* Ge3IrNi12 [P4/mmm], Mössbauer hyperfine parameters of 193Ir: r²SCAN Ir quadrupole splitting -0.80 mm/s, electric field gradient Vzz at Ir -5.22 ×10²¹ V/m², EFG asymmetry parameter η at the Ir site 0.00
* CrCo2Pt9 [P4/mmm]: r²SCAN electric field gradient Vzz at Co -1.04 ×10²¹ V/m², magnitude of CQ(Co) 10.6 MHz, maximum cobalt nuclear quadrupole resonance (NQR) frequency 2.27 MHz
* PtTi2V [P42/mmc]: r²SCAN electric field gradient Vzz at Pt 6.30 ×10²¹ V/m², EFG asymmetry parameter η at the Pt site 0.23
* CuS2Y [P212121]: r2SCAN + SOC (remark: The undoped crystal's own electrons and holes change the coefficient by 10 μV/K or more up to 10¹⁸ per cm³ at 900 K, and the second set's often at heavier doping and lower temperature too. Those values hang on the gap, and on giving electrons and holes the same relaxation time. r2SCAN usually makes a gap too narrow. HSE06 gives these bands a gap of 2.10 eV) intrinsic Seebeck coefficient at 600 K -557 μV/K